Computed values

Experiment gives Xe (solid, Fm-3m) an exciton binding energy of 1 eV (Γ(3/2) exciton series, VUV absorption exciton series) and a refractive index of 1.49 (40 K). When cubic xenon in No. 225 is calculated with HSE06+BSE (remark: doubtful: the result may owe much to the strain of another method's geometry), the binding energy of the lowest direct exciton is 1.524 eV and the refractive index at 589 nm with excitons is 1.597.